{"compound": "monoclinic Na7Y2(P3O10)(P2O7)2", "space_group": "P2/c", "method": "r2SCAN", "volume [Å³ per atom]": 13.2}